Calculated properties

We ran ωB97M-V without VV10//ωB97X-D3(BJ) on gaseous AlMeBr2 (name: dibromo(methyl)aluminium) (remark: not checked against measurements) and found that its orientationally averaged static electronic polarizability is 12.0 Å³.
We ran LAK on r²SCAN geometries on an O atom (neighbours Ga at 1.80 Å (which has 3 O), Ga at 1.84 Å (4 O), In at 2.17 Å (6 O); 3.1 Å from the defect) at an O vacancy (charge +1; the missing O was bonded to 1 In and 3 Ga; nearest metals Ga at 1.8 Å, Ga at 1.8 Å, Ga at 2.3 Å, In at 2.8 Å and Ga at 3.1 Å) in In-Ga-O in the amorphous phase (In:Ga at. ratio 1:2) (remark: a learned potential made the glass; this form is never the stable one in HSE06) and found that its s-channel spin population in the atom's projector augmented-wave sphere is 0.005 electrons and its l = 1 projected spin population in the atom's PAW augmentation sphere is 0.038 electrons.